Within r2SCAN on r2SCAN+rVV10 geometries, a slab model of the monoclinic HfO₂ (1̄11) surface (P21/c, free-standing, 6 cation layers) (bare, doped with 1 Ce for Hf per 44 Å² cell, dopants in the second cation layer) (remark: not checked against measurements) is found to have a solution energy (taking up fluorite CeO2 and giving off monoclinic HfO2) of 0.971 eV per Ce and a Δ(E_vac,near − E_vac,far) on doping (faces near to and far from the dopants) of 0.00 eV.